[DFT-PBEsol] InGaO3 (space group R32), biaxially strained by +2% in the (0001) plane: strain energy = 9.836 meV atom⁻¹, mean biaxial stress (tension positive) = 7.156 GPa
[PET-OMat-S (machine-learned potential)] AuTe2I (space group Pmma), +2.4% biaxial strain in the (001) plane: strain energy = 6.757 meV atom⁻¹, mean biaxial stress (tension positive) = 1.416 GPa
[DFT-r2SCAN] In3Al2As5 (space group R3m), biaxially strained by +1% in the (0001) plane: strain energy = 2.144 meV atom⁻¹, mean biaxial stress (tension positive) = 1.309 GPa
[PET-OMat-S (machine-learned potential)] zinc-blende InAs (space group F-43m), -2% biaxial strain in the (001) plane: strain energy = 5.493 meV atom⁻¹, mean biaxial stress (tension positive) = -1.479 GPa
[DFT-r2SCAN] In2GeSiO7 (space group Cm), +1.5% biaxial (100) strain at constant perpendicular cell length: strain energy = 5.743 meV atom⁻¹, mean biaxial stress (tension positive) = 4.800 GPa
[GFN1-xTB (tight binding)] Ga3NO3 (space group P63/m), -0.5% biaxial strain in the (0001) plane: strain energy = 0.406 meV atom⁻¹, mean biaxial stress (tension positive) = -0.948 GPa
[PET-OMat-S (machine-learned potential)] TiFeCoPt (space group P4mm), ε_[110] = +3%, uniaxial: strain energy = 7.689 meV atom⁻¹, uniaxial tensile stress (negative in compression) = 6.139 GPa
[DFT-PBEsol] BiTaO4 (space group I41/amd), -3% uniaxial strain along [001]: strain energy = 9.065 meV atom⁻¹, uniaxial tensile stress (negative in compression) = -6.221 GPa
[MACE-MPA-0 (machine-learned potential)] CuInSSe (space group Pmm2), -2.25% uniaxial strain along [100]: strain energy = 2.345 meV atom⁻¹, uniaxial tensile stress (negative in compression) = -1.425 GPa
[WC] BeGa2O4 (space group P2_1/m), biaxially strained by +2.4% in the (001) plane: strain energy = 8.108 meV atom⁻¹, mean biaxial stress (tension positive) = 4.674 GPa
[rVV10] SnPtS2Se2, sheet, -1.2% biaxial strain in its plane (remark: doubtful: it includes the strain energy of another functional's geometry): strain energy = 7.482 meV atom⁻¹
[GFN1-xTB (tight binding)] Ti3V2CN4 (space group R3m), +5.4% [0001]/[1-100] shear strain: strain energy = 8.078 meV atom⁻¹, σ_shear = 5.598 GPa
[DFT-PBEsol] FeCoB (space group Fmmm), biaxially strained by +1.6% in the (100) plane (remark: doubtful): strain energy = 6.696 meV atom⁻¹
[PET-MAD-S 1.6 (machine-learned potential)] CuInAsCl (space group I2_12_12_1), biaxially strained by +1.2% in the (001) plane: strain energy = 1.049 meV atom⁻¹, mean biaxial stress (tension positive) = 0.576 GPa
[DFT-PBEsol] Hf2PtNiSn2 (space group R3m), biaxially strained by +1.5% in the (0001) plane: strain energy = 7.186 meV atom⁻¹, mean biaxial stress (tension positive) = 3.910 GPa
[PET-OMat-S (machine-learned potential)] Y9Sc2InN12 (space group C2/m), ε_[001] = +1%, uniaxial: strain energy = 1.218 meV atom⁻¹, uniaxial tensile stress (negative in compression) = 2.829 GPa
[DFT-PBE] MoSSe, atomically thin sheet, uniaxially strained by +3.6% along a shortest lattice vector: strain energy = 12.08 meV atom⁻¹, 2D uniaxial stress σ (positive in tension) = 3.477 N/m
[PET-MAD-S 1.6 (machine-learned potential)] TaNbCN (space group Cm), ε_[100] = -1.2%, uniaxial: strain energy = 1.856 meV atom⁻¹, uniaxial tensile stress (negative in compression) = -4.465 GPa
[MACE-MPA-0 (machine-learned potential)] PbCdSn2S4 (space group C2/m), biaxially strained by -2.25% in the (100) plane: strain energy = 4.431 meV atom⁻¹, mean biaxial stress (tension positive) = -1.241 GPa
[DFT-PBEsol] NaBiS2 (space group R-3m), +3% uniaxial strain along [11-20]: strain energy = 4.610 meV atom⁻¹, uniaxial tensile stress (negative in compression) = 2.125 GPa
[MACE-MPA-0 (machine-learned potential)] Cd2PI (space group P3m1), ε_[11-20] = +1%, uniaxial: strain energy = 0.279 meV atom⁻¹, uniaxial tensile stress (negative in compression) = 0.284 GPa
[r2SCAN+rVV10] WVS2Te2 (space group P3m1), +1.5% biaxial strain in the (0001) plane (remark: doubtful: it includes the strain energy of another functional's geometry): strain energy = -3.813 meV atom⁻¹
[PET-OMAD-S (machine-learned potential)] Cs2PdF6 (space group Fm-3m), ε_[111] = -2%, uniaxial: strain energy = 0.445 meV atom⁻¹, uniaxial tensile stress (negative in compression) = -0.359 GPa
[PBE+D3] In2PAs (space group P-4m2), +2.4% biaxial strain in the (001) plane, other dimensions held: strain energy = 11.63 meV atom⁻¹, mean biaxial stress (tension positive) = 2.660 GPa